crystal, space group, functional, remark, result
Cs3Al3OSe4S, P-1, r2SCAN meta-GGA, -, "κ_lat along the a axis at 300 K from the phonon Boltzmann equation in r2SCAN 0.23 W m-1 K-1; κ_ph(300 K) parallel to b from the Peierls–Boltzmann equation at the r²SCAN level 0.37 W m-1 K-1; κ_L along c at 300 K (r2SCAN-BTE) 1.25 W m-1 K-1; phonon mean free path at which the normalized cumulative κ_L reaches 0.5 (BTE with r2SCAN, T = 300 K) 3.6 nm; mean κ_lat at 300 K with no phonon–isotope scattering (r2SCAN phonon BTE) 0.56 W m-1 K-1; four-phonon contribution to the total scattering rate of heat-carrying phonons at 300 K (BTE, r2SCAN) 18.0 %"
HfSnO4, Pmmm, r2SCAN meta-GGA, -, "κ_lat along the a axis at 300 K from the phonon Boltzmann equation in r2SCAN 22.95 W m-1 K-1; κ_ph(300 K) parallel to b from the Peierls–Boltzmann equation at the r²SCAN level 20.50 W m-1 K-1; κ_L along c at 300 K (r2SCAN-BTE) 37.20 W m-1 K-1; phonon mean free path at which the normalized cumulative κ_L reaches 0.5 (BTE with r2SCAN, T = 300 K) 53.1 nm; mean κ_lat at 300 K with no phonon–isotope scattering (r2SCAN phonon BTE) 27.45 W m-1 K-1; four-phonon contribution to the total scattering rate of heat-carrying phonons at 300 K (BTE, r2SCAN) 4.4 %"
ZrSn₂Se₄, "R3̄m, rhombohedral", r²SCAN+rVV10, "without scattering by electrons; metallic, and in good metals electrons carry most of the heat; the lattice part leaves out scattering by electrons, so may be too high", "κ_lat along the a axis at 300 K from the phonon Boltzmann equation in r2SCAN 6.41 W m-1 K-1; κ_ph(300 K) parallel to b from the Peierls–Boltzmann equation at the r²SCAN level 6.41 W m-1 K-1; κ_L along c at 300 K (r2SCAN-BTE) 0.42 W m-1 K-1; mean κ_lat at 300 K with no phonon–isotope scattering (r2SCAN phonon BTE) 4.58 W m-1 K-1; largest eigenvalue of κ_lat (r2SCAN, phonon BTE, T = 300 K) 6.41 W m-1 K-1"
CsKIn₂Sb₈, "Pmn2₁, orthorhombic", r²SCAN+rVV10, -, "κ_lat along the a axis at 300 K from the phonon Boltzmann equation in r2SCAN 2.37 W m-1 K-1; κ_ph(300 K) parallel to b from the Peierls–Boltzmann equation at the r²SCAN level 0.57 W m-1 K-1; κ_L along c at 300 K (r2SCAN-BTE) 0.52 W m-1 K-1; phonon mean free path at which the normalized cumulative κ_L reaches 0.5 (BTE with r2SCAN, T = 300 K) 15.5 nm; mean κ_lat at 300 K with no phonon–isotope scattering (r2SCAN phonon BTE) 1.16 W m-1 K-1; four-phonon contribution to the total scattering rate of heat-carrying phonons at 300 K (BTE, r2SCAN) 13.0 %"